According to optB88-vdW, Au substituting for Cu (site 4 of 4) in Mo3Cu4Al4 [Cm] (1 in 12) (remark: doubtful: it includes the strain energy of another functional's geometry) has a substitution energy of 0.06 eV.
According to HSE06 hybrid DFT, Mo-site Ti in Mo3Se4 [R-3] (1 in 12) has a substitution energy of -1.94 eV.
According to PET-OMat-S (machine-learned potential), La-site Y in LaNi2Al3 [P6/mmm] (1 in 9) has a substitution energy of -0.17 eV.
According to PET-OMat-S (machine-learned potential), Te substituting for S (next to 2 Au) in LaAuS2 [Pc] (1 in 16) has a substitution energy of 0.78 eV.